First-principles data

According to HSE06+D3, the lead cadmium iodide Pb2CdI6 in P-31m (-0.75% (0001) biaxial strain) has a unit-cell parameter a of 7.769 Å, a cell length c of 7.199 Å, a ρ_calc of 5.684 g/cm^3, an average nearest-neighbor distance of 3.067 Å, a minimum first-shell distance around Pb of 3.224 Å and a longest Pb–neighbour distance in the first coordination sphere of 3.224 Å. According to r2SCAN, the barium vanadium nitride BaVN2 in P4/nmm has a ρ_calc of 5.915 g/cm^3, an average nearest-neighbor distance of 2.070 Å, a unit-cell parameter a of 3.908 Å, a cell length c of 7.949 Å and a mean distance between the V site and its first-shell neighbors of 1.731 Å. At the HSE06 level, intermetallic TiRuAl in P-62m shows a calculated energy gap of 0.00 eV. According to HSE06, Cs1 N1 O3 in Pmmn has a calculated energy gap of 5.26 eV. At the r2SCAN level, Na2PdH6 in Fm-3m (+3% uniaxial strain along [001]) shows a lowest zone-centre optic mode frequency (negative when imaginary) of 134.0 1/cm, a direction-averaged optical dielectric constant of 3.269, a long-wavelength index of refraction (isotropic average) of 1.808 and an optical anisotropy Δn (ne − no) of -0.002. According to PBEsol, AlB2-type BaGa2 in P6/mmm has a resistivity–mean free path product in the basal plane of 21.45 10⁻¹⁶ Ω m² and a ρλ product along [001] of 36.56 10⁻¹⁶ Ω m². At the r²SCAN+D4 level, As1 In1 O4 in I41/amd shows an orientationally averaged effective hole mass (harmonic average) of 3.156 m_e. At the r2SCAN level, intermetallic Mg3Au2Cu in Cmmm shows a ρ_calc of 8.748 g/cm^3, an average nearest-neighbor distance of 2.764 Å, a unit-cell parameter a of 4.523 Å, a unit-cell parameter b of 13.56 Å, a cell length c of 3.283 Å and an average of the 14 shortest interatomic distances from the Au site of 2.987 Å. At the PBEsol level, Al2 B2 Ga1 P5 in Cm (+4.5% [010] uniaxial strain) (remark: without LO-TO splitting) shows a highest phonon wavenumber at q = 0 (without LO–TO splitting) of 689 1/cm. At the PBEsol level, Nb1 O8 Si2 Y1 in I-4m2 shows a low-frequency dielectric constant of 14.0. At the vdW-DF2 level, intermetallic ScHf4Cu in P4/mmm (remark: doubtful: it includes the strain energy of another functional's geometry) shows an enthalpy of formation of -0.03 eV/atom. At the r²SCAN+rVV10 level, intermetallic CrNi3Zn2 in P4/mmm shows an enthalpy of formation of -0.08 eV/atom.